PBEsol predicts that Y4InN5 (R-3m) has a ρ of 6.442 g/cm^3, an average distance from each atom to its closest neighbor of 2.401 angstrom, an a of 3.424 angstrom, a length of lattice vector c of 41.16 angstrom and an average of the 6 shortest interatomic distances from the Y site of 2.414 angstrom. optB86b-vdW predicts that an isolated sheet of InSbSe$_3$ (keeping the BiSbSe$_3$ lattice) (remark: doubtful) has an ionization potential (IP) of 6.06 eV. PBE predicts that GdZn3 (Pmmm) (remark: not the ground state) has an electronic density of states near the Fermi level (within about 0.2 eV) of 0.821 states/eV per atom, an average v$_F$ of 4.244 10⁵ m/s, a spin polarization ratio near the Fermi energy of -14.07 % and a maximum site-projected spin moment of 6.969 μ_B. PBE gives Ba$_2$OsCdC$_6$ (barium osmium cadmium carbide) (No. 225) (remark: doubtful: it includes the strain energy of another functional's geometry) a formation energy from the elements of 1.68 eV/atom. PBEsol gives Ba$_3$ZrTi$_2$O$_9$ (barium zirconium titanium oxide) (No. 35) (P = 2.5 GPa) an a of 5.674 angstrom, a unit-cell parameter b of 17.03 angstrom, a length of lattice vector c of 4.122 angstrom, a ρ of 6.195 g/cm^3, an average distance from each atom to its closest neighbor of 2.105 angstrom and a shortest Ba nearest-neighbour distance of 2.761 angstrom. PBEsol gives VIn$_3$O$_6$ (vanadium indium oxide) (No. 146) an electronic density of states near the Fermi level (within about 0.2 eV) of 0.514 states/eV per atom and a spin polarization ratio near the Fermi energy of 96.05 %. mBJ gives gallium monoarsenide (No. 216) (keeping the GaP lattice) a CBM effective mass of 0.32 m_0. Experimentally, unstrained GaAs (zinc blende, F-43m) has an electron mass of 0.067 m_e (0 K). PBE gives HfZr$_4$C$_2$N$_3$ (No. 166) (under uniaxial strain of +1.2% in the [0001] direction) a volume of 12.5 Å3/atom. PBEsol gives CuIn$_2$PS$_2$ (No. 119) (P = 1.5 GPa) an a of 3.992 angstrom, a length of lattice vector c of 16.46 angstrom, a ρ of 4.917 g/cm^3, an average distance from each atom to its closest neighbor of 2.391 angstrom, a shortest In nearest-neighbour distance of 2.490 angstrom and a distance from indium to the furthest atom in its first coordination sphere of 2.499 angstrom. PET-MAD-S 1.6+D3(BJ) (machine-learned potential) predicts that Cd6SeSTe4 (C222) has a volume of 31.8 Å3/atom. r²SCAN predicts that YAgV$_3$O$_8$ (yttrium silver vanadium oxide) (No. 156) has a theoretical E$_g$ sampled on the k-grid (possibly larger than the full-zone gap, set to 0 when less than 0.1 eV) of 0.38 eV. MACE-MPA-0 (machine-learned potential) gives SrFe$_2$PbO$_6$ (strontium iron lead oxide) (No. 123) (P = 8 GPa) a volume of 11.7 Å3/atom. PBE+D3(BJ) predicts that Re$_2$S$_3$Se (No. 156) has a B$_0$ of 50 GPa. PBEsol predicts that alpha-Sn (Fd-3m) has an a of 6.539 angstrom, a ρ of 5.640 g/cm^3, an average distance from each atom to its closest neighbor of 2.832 angstrom and a closest interatomic contact involving tin of 2.832 angstrom. Measurements on it find a = 6.49 Å (grey, 293 K) and a density of 5.75 g/cm³ (gray tin). PBE+U gives Sr$_5$NiV$_4$O$_{14}$ (strontium nickel vanadium oxide) (No. 1) a volume of 14.0 Å3/atom. HSE06 predicts that Mo$_2$SeTe$_3$ (No. 156) ((0001) plane strained biaxially by -0.75%) has a theoretical band gap of 1.03 eV.